First-principles data

compound; symmetry; case; functional; refractive index n at 589 nm from the HSE06 band structure; birefringence Δn (λ = 589 nm, HSE06 bands)
ZnSe; No. 164; wavelength: 589; HSE; 2.15; 0.106